First-principles data

crystal, symmetry, functional, E_f [eV/atom]
orthorhombic As6Ba3Cu2MgMn6Te2, Imm2, r2SCAN meta-GGA, -0.8